First-principles data

* PdBi2 [Fm-3m]: PBEsol logarithmic mean energy of the phonons that couple 8.8 meV, product of λ and the phonons' mean square energy 29 meV²
* LaTc4Si2 [Cmmm]: PBEsol logarithmic mean energy of the phonons that couple 20.4 meV, London penetration depth without defects 70 nm, coherence length without defects 48 nm, spread of the superconducting gap over the Fermi surface 61 %, product of λ and the phonons' mean square energy 409 meV²
* SrRhH3 [Pm-3m]: r²SCAN logarithmic mean energy of the phonons that couple 76.5 meV, product of λ and the phonons' mean square energy in r2SCAN 2178 meV²
* Re2BeAl [P4mm]: PBEsol logarithmic mean energy of the phonons that couple 19.8 meV, London penetration depth without defects 58 nm, coherence length without defects 3466 nm, product of λ and the phonons' mean square energy 250 meV²
* La [R-3m]: PBEsol logarithmic mean energy of the phonons that couple 6.3 meV, London penetration depth without defects 85 nm, coherence length without defects 20 nm, spread of the superconducting gap over the Fermi surface 22 %, product of λ and the phonons' mean square energy 74 meV²
* Nb4C3H [Pm-3m]: PBEsol logarithmic mean energy of the phonons that couple 30.2 meV, London penetration depth without defects 57 nm, coherence length without defects 87 nm, spread of the superconducting gap over the Fermi surface 49 %, product of λ and the phonons' mean square energy 1122 meV²
* C11b NbSi2 [I4/mmm]: PBEsol logarithmic mean energy of the phonons that couple 27.5 meV, product of λ and the phonons' mean square energy 305 meV²
* rock salt SnP: PBEsol logarithmic mean energy of the phonons that couple 20.6 meV, London penetration depth without defects 27 nm, coherence length without defects 1473 nm, product of λ and the phonons' mean square energy 242 meV², thermodynamic critical field at 0 K 6 mT
* NiGa [P6/mmm]: PBEsol logarithmic mean energy of the phonons that couple 18.4 meV, product of λ and the phonons' mean square energy 89 meV²
* NaBe2As2 [P-3m1]: PBEsol logarithmic mean energy of the phonons that couple 9.1 meV, London penetration depth without defects 60 nm, coherence length without defects 398 nm, spread of the superconducting gap over the Fermi surface 42 %, product of λ and the phonons' mean square energy 363 meV²
* BaSrPt [R3m]: PBEsol logarithmic mean energy of the phonons that couple 6.2 meV, product of λ and the phonons' mean square energy 9 meV²
* Ba2PtAuSb2 [P-6m2]: PBEsol logarithmic mean energy of the phonons that couple 8.2 meV, London penetration depth without defects 73 nm, coherence length without defects 4496 nm, product of λ and the phonons' mean square energy 38 meV²
* Ba2Cu2Ga [P-3m1]: PBEsol logarithmic mean energy of the phonons that couple 6.9 meV, London penetration depth without defects 69 nm, coherence length without defects 157 nm, spread of the superconducting gap over the Fermi surface 90 %, product of λ and the phonons' mean square energy 54 meV²
* Sc2GeB2 [Cmmm]: PBEsol logarithmic mean energy of the phonons that couple 33.4 meV, London penetration depth without defects 62 nm, coherence length without defects 625 nm, spread of the superconducting gap over the Fermi surface 125 %, product of λ and the phonons' mean square energy 794 meV²
* Zr2Nb3Mo [R-3m]: PBEsol logarithmic mean energy of the phonons that couple 15.2 meV, London penetration depth without defects 56 nm, coherence length without defects 32 nm, spread of the superconducting gap over the Fermi surface 46 %, product of λ and the phonons' mean square energy 252 meV²
* LaIn2 [Imma]: PBEsol logarithmic mean energy of the phonons that couple 9.7 meV, London penetration depth without defects 88 nm, coherence length without defects 1015 nm, product of λ and the phonons' mean square energy 53 meV²
* Y5GaAl2Si7 [P-6m2]: PBEsol logarithmic mean energy of the phonons that couple 16.1 meV, London penetration depth without defects 63 nm, coherence length without defects 147 nm, spread of the superconducting gap over the Fermi surface 59 %, product of λ and the phonons' mean square energy 353 meV²
* RaIn2Ga2 [I4/mmm]: PBEsol logarithmic mean energy of the phonons that couple 10.3 meV, product of λ and the phonons' mean square energy 42 meV²
* CuIn2 [Fm-3m]: PBEsol logarithmic mean energy of the phonons that couple 11.7 meV, product of λ and the phonons' mean square energy 58 meV²
* LiMg2Tl [Fm-3m]: PBEsol logarithmic mean energy of the phonons that couple 6.5 meV, London penetration depth without defects 54 nm, coherence length without defects 1061 nm, product of λ and the phonons' mean square energy 106 meV²
* HfTi2 [P6/mmm]: PBEsol logarithmic mean energy of the phonons that couple 19.3 meV, London penetration depth without defects 72 nm, coherence length without defects 255 nm, spread of the superconducting gap over the Fermi surface 47 %, product of λ and the phonons' mean square energy 238 meV², thermodynamic critical field at 0 K 14 mT
* Nb7Ru [Im-3m]: PBEsol logarithmic mean energy of the phonons that couple 17.7 meV, London penetration depth without defects 36 nm, coherence length without defects 164 nm, spread of the superconducting gap over the Fermi surface 38 %, product of λ and the phonons' mean square energy 244 meV²
* SnTa2Se4 [R-3m]: PBEsol logarithmic mean energy of the phonons that couple 8.1 meV, London penetration depth without defects 79 nm, coherence length without defects 38 nm, spread of the superconducting gap over the Fermi surface 65 %, product of λ and the phonons' mean square energy 160 meV²
* ZrAl3-type Pd3In [I4/mmm]: PBEsol logarithmic mean energy of the phonons that couple 12.8 meV, product of λ and the phonons' mean square energy 16 meV²
* TlInPb2 [P4/mmm]: PBEsol logarithmic mean energy of the phonons that couple 4.8 meV, London penetration depth without defects 34 nm, coherence length without defects 207 nm, spread of the superconducting gap over the Fermi surface 30 %, product of λ and the phonons' mean square energy 39 meV²
* LiNbRu2 [Fm-3m]: PBEsol logarithmic mean energy of the phonons that couple 16.3 meV, London penetration depth without defects 53 nm, coherence length without defects 37 nm, spread of the superconducting gap over the Fermi surface 51 %, product of λ and the phonons' mean square energy 290 meV²
* BaNi2Si [Pmmn]: PBEsol logarithmic mean energy of the phonons that couple 14.0 meV, product of λ and the phonons' mean square energy 103 meV²
* LaRhP [I41md]: PBEsol logarithmic mean energy of the phonons that couple 14.2 meV, London penetration depth without defects 80 nm, coherence length without defects 109 nm, spread of the superconducting gap over the Fermi surface 29 %, product of λ and the phonons' mean square energy 215 meV²
* ScMo2B6 [R-3m]: PBEsol logarithmic mean energy of the phonons that couple 27.4 meV, London penetration depth without defects 46 nm, coherence length without defects 46 nm, spread of the superconducting gap over the Fermi surface 44 %, product of λ and the phonons' mean square energy 1249 meV²
* HfAs [Fm-3m]: PBEsol logarithmic mean energy of the phonons that couple 8.7 meV, London penetration depth without defects 42 nm, coherence length without defects 109 nm, spread of the superconducting gap over the Fermi surface 62 %, product of λ and the phonons' mean square energy 126 meV²
* PdAl2 [Fm-3m]: PBEsol logarithmic mean energy of the phonons that couple 17.7 meV, London penetration depth without defects 28 nm, coherence length without defects 4745 nm, product of λ and the phonons' mean square energy 223 meV²
* CsCl-type LuZn: PBEsol logarithmic mean energy of the phonons that couple 12.1 meV, London penetration depth without defects 49 nm, coherence length without defects 1021 nm, product of λ and the phonons' mean square energy 84 meV²